According to r2SCAN, AsRhZr2 (Amm2) has a formation energy per atom of -1.01 eV atom⁻¹.